| compound | space group | system | functional | remark | result |
|---|---|---|---|---|---|
| hydrolysis of Si(NH2)3-OSiH3 (a SiON cluster model) at the Si-O bond by liquid water | - | microsolvated by 3 additional waters, in pure water, associative channel | DLPNO-CCSD(T)/CBS//B3LYP-D4 plus ωB97M-V/SMD solvation | this method missed its lab check; in ωB97M-V/SMD it lies below a neighboring minimum, so is no barrier from that side | Gibbs free energy change from the isolated reactants to the second transition state (involving 2 H transfers) at 25 °C 77.2 kJ/mol |
| Mo_Si defect 0.4 Å beneath the Sc-terminated (010) surface of ScSi | - | axes c < a < b | RPBE on rescaled rev-vdW-DF2 geometries | the same calculation in rev-vdW-DF2 missed its lab check on pure metals; run without spin, though it may be magnetic | formation energy of substitutional Mo on the Si site (referenced to the elemental solids) 2.90 eV; energy change on moving the impurity to this site from an equivalent site 5.4 Å below the surface -0.19 eV |
| gas-phase reaction B(NH2)3 → B(NH2)2 + NH2 | - | - | a collision-limit estimate on CCSD(T)//PBE0-D3(BJ) | not checked against measurements | upper-bound log10 k(p→∞) at 200 °C, with k in s⁻¹ -39.1; upper-bound log10 k(p→∞) at 300 °C, with k in s⁻¹ -29.1; upper-bound log10 k(p→∞) at 400 °C, with k in s⁻¹ -22.1 |
| baddeleyite-type hafnium dioxide | - | Be dopant on a Hf site, spin magnetic moments of 0 and 1 μB in charge states 0 and -1, respectively, metastable in charge state -1 | r²SCAN | it has rearranged away from the named sites; the same atoms are lower as another defect; one charge is never the lowest (negative U) | ΔQ in the one-dimensional configuration coordinate diagram (0/-1) 5.97 amu^½ Å; max. atomic displacement, 0/-1 0.90 Å |
| amorphous In-Ga-Zn-O (In:Ga:Zn = 1:3:2) | - | Ga atom (bonded to 4 O; 2.62 Å from the defect) at interstitial H (charge -1; as H on metal; nearest metals Ga at 1.6 Å, Zn at 2.0 Å, Ga at 2.6 Å, Ga at 2.9 Å and Ga at 3.0 Å) | LAK on r2SCAN geometries | such values missed their lab check; a learned potential made the glass; usually not the lowest form at this charge | C_Q (e²qQ/h) of ⁷¹Ga 11.2 MHz |
| gaseous Ru(CO)2(PF3)⁺ | - | cation of: dicarbonyl(trifluorophosphine)ruthenium | ωB97M-V//ωB97X-D3(BJ) | - | multiplicity of the electronic ground state 2 |
| reaction Ru(dmbd)(CO)2* → Ru(CO)2* + dmbd* on Ru(0001) | - | dmbd: 2,3-dimethylbutadiene | optB88-vdW//rev-vdW-DF2 | this method puts whole depositions too far uphill | ΔE of reaction with adsorbates at infinite separation -0.01 eV |
| bare W(110) slab | - | Mo(C6H6)2 adsorbed on a full inhibitor layer of butanethiol (bound by BuSH → C4H9* + S* + ½ H2; 2.7 per nm²), 1.48 nm² supercell, gas pressure 10 Pa | transition-state theory on optB88-vdW//r2SCAN+rVV10 | not checked against measurements; a structure isn't fully relaxed; with estimated vibrations | log10(equilibrium coverage) of the molecularly adsorbed species at 250 °C, as a fraction of sites and with reactions neglected -4.4 |
| magnesium-doped Hf0.5Zr0.5O2 in the polar Pca2_1 phase, Mg on 3.12% of cation sites with compensating V_O on 1.56% of O sites | - | single-domain (001) epitaxial film at +1% in-plane biaxial strain, single Zr16Hf15MgO63 SQS, 1 ∥ long axis, 3 ∥ polarization defined relative to the fluorite phase | GGA-PBEsol | not checked against measurements | piezoelectric modulus e33 -1.59 C m⁻²; piezoelectric modulus e31 -1.94 C m⁻²; piezoelectric modulus e32 -1.63 C m⁻²; piezoelectric modulus e15 -0.36 C m⁻²; piezoelectric modulus e24 0.62 C m⁻² |
| 2H-MoS2 | P63/mmc | Ti on Mo's site | DD-RSH-CAM | less sure for a partly filled d or f shell; this method missed its lab check | (-1/-2) thermodynamic transition level above the valence band edge 0.84 eV; (-1/-2) thermodynamic transition level below the conduction band edge 0.63 eV |
| gas-phase reaction GeH2(SMe2) → GeH2 + Me2S | - | - | PBE0-D3(BJ) | not checked against measurements | BDE at 298 K 109.0 kJ/mol; ΔS_rxn at 298 K and 1 bar 139 J/(mol K) |
| NH(ads) on RuSi(110) (CsCl structure type), mixed Ru–Si termination | - | cell cross-section 0.97 nm^2 | rev-vdW-DF2 | the surface itself rearranges | work function at a coverage of 16.5 per nm² 3.01 eV; q_Bader per adsorbate (average, 16.5 nm⁻²) -1.27 e |